compound & symmetry & system & method & remark & result \\
\hline
4H-SiC & - & point defect Ca_Si, 4H phase, silicon k position, q = -2, 1×10²⁶ defects/m³, orientation-averaged, no scattering by free electrons or holes & r2SCAN + T-matrix and Boltzmann transport & this method missed its lab check on dopants that give free carriers; the defect's scattering is probably a little low & κph at 300 K for a 20 nm phonon-boundary scattering length 24.9 W/(m K); κph at 300 K for a 100 nm phonon-boundary scattering length 52.1 W/(m K); κph at 300 K for a 1000 nm phonon-boundary scattering length 89.1 W/(m K) \\
α-Al2O3 & - & point defect As_Al, uncharged defects, concentration 1×10^20 cm^-3 & r2SCAN + T-matrix and Boltzmann transport & this method missed its lab check & lattice thermal conductivity perpendicular to the c axis at 300 K 29.4 W/(m K); κph(300 K) along c 29.9 W/(m K) \\
rutile SnO2 & P42/mnm & Nb on Sn's site, charge +1, no free-carrier scattering, 1e20 defects/cm³ & HSE06 (partly with r2SCAN force constants) + T-matrix and Boltzmann transport & the same calculation in r2SCAN missed its lab check on dopants that give free carriers; the defect's scattering is probably a little low; the change in the bonds probably reaches beyond the atoms calculated & lattice thermal conductivity perpendicular to the c axis at 300 K 35.8 W/(m K); κph(300 K) along c 52.5 W/(m K) \\
diamond cubic Si & Fd-3m & point defect Sc_Si, q = +1, Sc relaxed off-site, no electron–phonon scattering, defect density 1e20 cm⁻³ & HSE06 (partly with r2SCAN force constants) + T-matrix and Boltzmann transport & the same calculation in r2SCAN missed its lab check on dopants that give free carriers; rough, as its electronic state depends on the k-points; rough, as it relaxed to another structure than r2SCAN's; that move may be an artifact of one k-point; rough, as its distortion may be an artifact of one k-point & κph at 300 K for a 20 nm phonon-boundary scattering length 11.0 W/(m K); κph at 300 K for a 100 nm phonon-boundary scattering length 18.1 W/(m K); κph at 300 K for a 1000 nm phonon-boundary scattering length 25.4 W/(m K) \\